Compound & Space group & System & Method & Remark & Result \\
\hline
orthorhombic CoNi2Ir & Pmm2 & - & r2SCAN + SOC & - & Ir orbital magnetic moment (spin quantization axis along b) 0.112 μB; orbital magnetic moment of iridium with spins along c 0.137 μB \\
1:2 ordered perovskite barium magnesium tantalate & - & Fe(Mg) defect, under the most favorable growth conditions for the defect & r2SCAN with HSE06 band edges & further charges may be stable & energy of defect formation with the Fermi level at the gap centre -0.74 eV \\
monoclinic HfTi2Te4 & C2/m & - & r2SCAN + SOC & - & MAE/V 0.19 MJ/m³; magnetocrystalline anisotropy energy 0.10 meV per magnetic atom \\
C24H12B2N4S4 & P-1 & - & r2SCAN+rVV10 shifted to the HSE06 gap & - & direct-transition absorption coefficient α(589 nm) 25 per μm; ideal PCE at 0.5 μm absorber thickness (direct transitions only) 27.2 % \\
tetragonal Ba4Bi2O & I4mm & La(Ba) defect, Wyck. 4b, frac. coords. 0 0.5 0.16 & r2SCAN+rVV10 with HSE06 band edges & further charges may be stable & (+/0) defect level above the top of the valence band 1.06 eV \\
tetragonal MgCoSn & P4/nmm & - & r2SCAN + SOC & - & Co orbital moment for magnetization along [1 −1 0] 0.087 μB; Co orbital moment for magnetization along [110] 0.065 μB \\
tetragonal BaAu2O4(100)/cubic HfO2(111) & - & - & r2SCAN+rVV10 & - & W_sep 1.96 J/m2; shortest interatomic distance across the interface 1.96 angstrom \\
orthorhombic VMnNiPt & Pmmm & - & r2SCAN & - & electric field gradient (EFG) V_zz at platinum nuclei -5.29 ×10²¹ V/m²; platinum electric field gradient (EFG) asymmetry parameter 0.81 \\
monoclinic Sn5Se7 & C2/m & - & HSE06 + SOC & - & undoped Seebeck coefficient at room temperature in the density-of-states scattering model 21 uV/K \\
trigonal Mg6Ir2Cu & P-3m1 & Ir-193 Mossbauer data & r2SCAN & - & iridium quadrupole splitting Δ -0.53 mm/s; electric field gradient (EFG) V_zz at iridium nuclei -3.47 ×10²¹ V/m²; iridium electric field gradient (EFG) asymmetry parameter 0.00 \\
trigonal Bi4SiSe7 & P-3m1 & n-type carriers & r2SCAN + SOC & The undoped crystal's own electrons and holes change the coefficient by 10 μV/K or more up to 10¹⁸ per cm³ at 300 K, up to 10¹⁹ at 600 K and up to 10²⁰ at 900 K, and the second set's often at heavier doping and lower temperature too. Those values hang on the gap, and on giving electrons and holes the same relaxation time. r2SCAN usually makes a gap too narrow. HSE06 gives these bands a gap of 0.22 eV & largest ratio of power factor to scattering time at room temperature 1.7 ×10¹⁰ W/(m K² s); largest ratio of power factor to scattering time at 600 K 5.5 ×10¹⁰ W/(m K² s); largest ratio of power factor to scattering time at 900 K 15 ×10¹⁰ W/(m K² s) \\
rhombohedral La8Ir3PtTe4 & R-3m & Ir-193 Mossbauer data & r2SCAN+rVV10 & - & iridium quadrupole splitting Δ -1.22 mm/s; electric field gradient (EFG) V_zz at iridium nuclei -7.88 ×10²¹ V/m²; iridium electric field gradient (EFG) asymmetry parameter 0.04 \\
monoclinic Na3CeSb2Te6 & C2/m & - & r2SCAN+rVV10 & - & average Na Bader charge 0.85 e; average Ce Bader charge 1.69 e; average Sb Bader charge 0.74 e; average Te Bader charge -0.95 e \\
orthorhombic V6FeIr & Amm2 & - & r2SCAN & - & electric field gradient (EFG) V_zz at iridium nuclei -9.09 ×10²¹ V/m²; iridium electric field gradient (EFG) asymmetry parameter 0.17; absolute value of eQV_zz/h at the iridium nucleus 179 MHz; highest NQR transition frequency for Ir 90.0 MHz \\
tetragonal La5AuGe2 & I4/mcm & - & r2SCAN & - & electric field gradient (EFG) V_zz at gold nuclei 33.7 ×10²¹ V/m²; gold electric field gradient (EFG) asymmetry parameter 0.00; absolute value of eQV_zz/h at the gold nucleus 446 MHz; highest NQR transition frequency for Au 223 MHz \\
orthorhombic K2NiBr2Cl2 & Fmmm & - & r2SCAN+U+rVV10 & - & magnetization M 0.00 μ_B/atom \\
CrAu3 & I4/mmm & - & r2SCAN + SOC & - & MAE/V 1.11 MJ/m³; magnetocrystalline anisotropy energy 0.47 meV per magnetic atom \\
monoclinic Ca6IrAu2 & P21/c & - & r2SCAN & - & absolute value of eQV_zz/h at the gold nucleus 106 MHz; highest NQR transition frequency for Au 58.9 MHz \\
rhombohedral CsBi(SeO4)2 & R-3 & - & r2SCAN & - & vib. free energy (298 K) 14 meV atom⁻¹ \\
AuGaSe2 & Cc & - & r2SCAN+rVV10 & - & electric field gradient (EFG) V_zz at gold nuclei -40.9 ×10²¹ V/m²; gold electric field gradient (EFG) asymmetry parameter 0.19; absolute value of eQV_zz/h at the gold nucleus 540 MHz; highest NQR transition frequency for Au 272 MHz \\
I4/mmm Ca4As2O(001) on Fm-3m PbSe(100) & - & - & r2SCAN+rVV10 with HSE06 band edges & this method missed its lab check & electron barrier from PbSe into Ca4As2O 1.39 eV \\
double perovskite lanthanum zinc titanate & - & Zn(La) defect & r2SCAN with HSE06 band edges & - & (+/-) defect level above the top of the valence band 0.62 eV \\
monoclinic BiIrTe & P21/c & Ir-193 Mossbauer data & r2SCAN+rVV10 & - & iridium quadrupole splitting Δ -1.02 mm/s; electric field gradient (EFG) V_zz at iridium nuclei -6.10 ×10²¹ V/m²; iridium electric field gradient (EFG) asymmetry parameter 0.75 \\
hexagonal Pd2Si(10-10)/tetragonal CaCrO4(100) & - & - & r2SCAN+rVV10 & this method failed a lab check: work of separation & W_sep 1.21 J/m2 \\
tetragonal V2MoMn & P4/mmm & - & r2SCAN + SOC & - & MAE/V -0.48 MJ/m³; magnetocrystalline anisotropy energy -0.056 meV per magnetic atom \\
tetragonal Ba2IrN2 & I4/mmm & Ir-193 Mossbauer data & r2SCAN & - & iridium quadrupole splitting Δ -11.68 mm/s; electric field gradient (EFG) V_zz at iridium nuclei -75.8 ×10²¹ V/m²; iridium electric field gradient (EFG) asymmetry parameter 0.00 \\
Ruddlesden-Popper Ca3Ti2O7 & - & - & r2SCAN & - & m*_pol (electron) 2.4 m₀ \\
orthorhombic Ca3Au & Pnma & Au-197 Mossbauer data & r2SCAN & - & gold quadrupole splitting Δ 1.48 mm/s; electric field gradient (EFG) V_zz at gold nuclei 12.8 ×10²¹ V/m²; gold electric field gradient (EFG) asymmetry parameter 0.76 \\
La2AgIrO6 & R-3 & 193Ir Mössbauer spectrum & r2SCAN & - & iridium quadrupole splitting Δ -4.53 mm/s; electric field gradient (EFG) V_zz at iridium nuclei -29.4 ×10²¹ V/m²; iridium electric field gradient (EFG) asymmetry parameter 0.08 \\
monoclinic antimony telluride & C2/m & Sb(i) defect & HSE06 & From another starting structure this defect rearranged the whole cell, so a lower form exists, its energies are upper limits, and its levels may be wrong & (3+/+) defect level above the top of the valence band 0.27 eV; (3+/+) defect level below the bottom of the conduction band 0.24 eV \\
tetragonal ordered In0.5Ga0.5As & I-42d & As(Ga) defect & HSE06 & further charges may be stable & (2+/+) defect level above the top of the valence band 0.49 eV; (2+/+) defect level below the bottom of the conduction band 0.37 eV; (+/0) defect level above the top of the valence band 0.84 eV; (+/0) defect level below the bottom of the conduction band 0.02 eV \\
orthorhombic BaB2Se6(001) covered by tetragonal BiOF(001) & - & - & r2SCAN+rVV10 with HSE06 band edges & this method missed its lab check & electron barrier from BaB2Se6 into BiOF -0.69 eV \\